First-principles data

Au2Ag8In (C2/m) | r2SCAN+rVV10+SOC | DOS within ~0.4 eV of EF 0.262 states/eV per atom
monoclinic V4W5 (C2/m), (010) face, 8.6 Å film | HSE03 | DOS within ~0.2 eV of EF 0.752 states/eV per atom
orthorhombic NaAuGe (Imm2), Pd at the Au position, 1 in 8 | vdW-DF2 | DOS within ~0.4 eV of EF 0.332 states/eV per atom
tetragonal CaCo2Si2N (I4/mmm) | DFT-r2SCAN | volume 13.5 Å³ per atom
rhombohedral Ga3Al4P6As (R3m), Ge at the Ga position (next to 4 P), 1 in 9 | DFT-HSE06 (remark: doubtful) | M_tot per cell 0.500 μ_B | maximum spin magnetic moment on a single atom 0.040 μ_B
rhombohedral MgTi2C (R-3m), (11-20) face, 7.7 Å film | DFT-PBEsol | work function 3.39 eV
trigonal Ga3BN2P2 (P3m1) | DFT-PBEsol | DOS within ~0.4 eV of EF 0.071 states/eV per atom
D019 Mg3Y, neutral native Mg interstitial, 24-atom cell, Mg-rich | MACE-MPA-0 (machine-learned potential) | formation energy E_f 1.31 eV
trigonal RaSb2O6 (P-31m) | DFT-r2SCAN | calculated largest energy gap near the Fermi level 3.597 eV | calculated E_LUMO − E_HOMO 3.597 eV
trigonal VSn3Se8 (P-3m1) | rev-vdW-DF2 | E_f -0.38 eV per atom
monoclinic Mg2CdZnO4 (Pm), neutral Mg-on-Cd antisite defect (site 2 of 2), 32-atom cell | DFT-r2SCAN | mean outward relaxation of the nearest neighbours around the defect -0.175 Å | largest displacement of a host atom 0.206 Å
orthorhombic HfTi2SiO8 (Cmm2) | DFT-PBEsol | softest optical mode frequency at q = 0 (negative if unstable) -151.4 cm^-1
monoclinic gold(I) iodide (C2/m), freestanding sheet, 2 layers | sX-LDA | calculated direct gap Eg,dir 2.544 eV
monoclinic BaSrAg2Sb2Se6 (Pm) | DFT (LDA) | E_f -0.84 eV per atom
monoclinic Ge6Si5C3 (Cm), neutral C vacancy (next to 1 Ge and 3 Si), 28-atom cell | DFT-HSE06 | DOS within ~0.4 eV of EF 0.100 states/eV per atom
monoclinic La4GeAsS2 (P2/m), neutral Ge-on-S antisite defect (site 1 of 2), 32-atom cell | r2SCAN+SOC | DOS within ~0.4 eV of EF 0.234 states/eV per atom
monoclinic fergusonite lutetium niobate | DFT-PBEsol | Nb–neighbour distance averaged over the 4 closest atoms 1.890 Å
tetragonal K2MgGeSe4 (I-42m) | MACE-MPA-0 (machine-learned potential) | softest optical mode frequency at q = 0 (negative if unstable) 41.02 cm^-1
tetragonal CuTiGe (I4/mmm), (001) face, 13.0 Å film | DFT-r2SCAN | avg. NN distance rNN 2.556 Å | extent of the slab's atomic coordinates along the surface normal 10.66 Å | smallest interatomic separation 2.533 Å
Mg2Cu (Fddd), neutral Cu-on-Mg antisite (site 2 of 2), 36-atom cell | DFT-r2SCAN | DOS within ~0.4 eV of EF 0.301 states/eV per atom
monoclinic Pd5CuGa6 (C2/m), neutral Cu-on-Pd antisite defect (site 3 of 3), 36-atom cell | DFT-PBEsol (remark: doubtful: the average over energy may be far from the value at the Fermi level itself, and can even change the other way) | DOS within ~0.4 eV of EF 0.291 states/eV per atom
tetragonal ScZr4Co5 (P4/mmm) | DFT-HSE06 (remark: doubtful: it includes the strain energy of another functional's geometry) | E_f -0.52 eV per atom
hexagonal Ba2LaAg6 (P6/mmm), (10-10) face, 7.2 Å film | DFT-HSE06 | calculated bandgap 0.00 eV
orthorhombic Zr2MoGe6 (C222), (001) face, 13.7 Å film | DFT-PBEsol | work function 3.62 eV
trigonal Ga4Al2P3Sb3 (P3m1), neutral Ga vacancy (site 2 of 4), 36-atom cell | PBEsol+D3 (remark: doubtful) | M_tot per cell 0.483 μ_B | maximum spin magnetic moment on a single atom 0.051 μ_B
ScPdIn2 (C2/m), (110) surface, 9.0 Å film | DFT-HSE06 | work function 3.92 eV
Hf2NbC3 (P-3m1), Ti substituting for Nb, 1 in 4 | DFT-PBEsol | substitutional energy -0.41 eV
tetragonal CaIrAl3Ga3 (P4mm) | SCAN+rVV10 (remark: doubtful: it includes the strain energy of another functional's geometry) | formation energy referenced to the P4/mmm phases of CaIrGa6 and CaIrAl6 -20.68 meV per atom
AgBiF4 (I41md) | DFT-PBEsol | volume 18.1 Å³ per atom
cubic NbRhCoGa (F-43m), Zn at the Ga position, 1 in 8 | DFT-PBEsol | DOS within ~0.4 eV of EF 0.622 states/eV per atom | spin polarization P close to the Fermi level 7.58 % | M_tot per cell 14.49 μ_B | maximum spin magnetic moment on a single atom 1.325 μ_B
rhombohedral HgSnBi2 (R-3m), (11-20) face, 8.8 Å film | DFT-PBEsol | DOS within ~0.2 eV of EF 0.620 states/eV per atom
hexagonal BaRh3Ge2 (P6/mmm), As at the Ge position, 1 in 12 | MACE-MPA-0 (machine-learned potential) | substitutional energy 0.18 eV